monoclinic Ba4PtPdBr2 (barium platinum palladium bromide) (P2/m, monoclinic); vdW-DF3-opt2; near-Fermi-level density of states (DOS, window half-width ≈ 0.4 eV): 0.533 states/eV per atom
cubic V-Ir-Co-Ga compound VIrCoGa (F-43m, cubic); r2SCAN+rVV10; near-Fermi-level density of states (DOS, window half-width ≈ 0.4 eV): 0.386 states/eV per atom; spin polarisation of the electronic states near the Fermi level: 77.20 %; largest on-site spin moment: 1.626 Bohr magnetons
trigonal Ru-Cu-Al compound RuCu3Al6 (P3m1, trigonal), neutral interstitial Cu (Cu(i)), 40-site supercell; r2SCAN+rVV10+SOC; near-Fermi-level density of states (DOS, window half-width ≈ 0.4 eV): 0.192 states/eV per atom
orthorhombic Sr-Mg-Zn compound SrMg4Zn (Pmma, orthorhombic), neutral Zn on the Mg site (Zn(Mg)) (next to 2 Zn), 24-site supercell; DFT (PBEsol); near-Fermi-level density of states (DOS, window half-width ≈ 0.4 eV): 0.500 states/eV per atom
triclinic MoSiC2 (P1, triclinic), neutral Si on the Mo site (Si(Mo)) (site 1 of 3), 24-site supercell; DFT (r2SCAN); near-Fermi-level density of states (DOS, window half-width ≈ 0.4 eV): 0.297 states/eV per atom
CuMn2Ge2 (P2/c), Ga substituting for Ge (6-fold site), 1 in 12; DFT (r2SCAN); near-Fermi-level density of states (DOS, window half-width ≈ 0.4 eV): 0.461 states/eV per atom; spin polarisation of the electronic states near the Fermi level: -15.00 %; net spin magnetization integrated over the cell: 31.25 Bohr magnetons; largest on-site spin moment: 3.133 Bohr magnetons
tetragonal Ta-Ru compound Ta3Ru (P4/mmm, tetragonal), Ag substitutional on Ru (Ag(Ru)), substitution level 1/8; v2-sregTM; near-Fermi-level density of states (DOS, window half-width ≈ 0.4 eV): 0.591 states/eV per atom
tetragonal La-Rh-Pd-Ga compound LaRhPdGa2 (P4/nmm, tetragonal), neutral Pd on the Rh site (Pd(Rh)), 30-site supercell; DFT-LDA; near-Fermi-level density of states (DOS, window half-width ≈ 0.4 eV): 0.603 states/eV per atom
monoclinic W-Mo-Pt compound WMo8Pt3 (P2/m, monoclinic), neutral Pt-site vacancy (V(Pt)) (next to 12 Mo), 24-site supercell; v2-sregTM; near-Fermi-level density of states (DOS, window half-width ≈ 0.4 eV): 0.908 states/eV per atom
cubic Ag3AsSe4 (P-43m, cubic); hybrid DFT (HSE06); near-Fermi-level density of states (DOS, window half-width ≈ 0.4 eV): 0.272 states/eV per atom
orthorhombic Pb2Co3Ir3Mn3Si (Imm2, orthorhombic); hybrid DFT (HSE06); near-Fermi-level density of states (DOS, window half-width ≈ 0.4 eV): 0.323 states/eV per atom; spin polarisation of the electronic states near the Fermi level: 8.26 %; largest on-site spin moment: 4.085 Bohr magnetons; formation energy referenced to the F-43m phases of MnIrCoPb and MnIrCoSi: 13.67 meV per atom
hexagonal Ba-Sr-Au compound BaSrAu4 (P6/mmm, hexagonal), neutral Au-site vacancy (V(Au)), 24-site supercell; DFT (r2SCAN); near-Fermi-level density of states (DOS, window half-width ≈ 0.4 eV): 0.320 states/eV per atom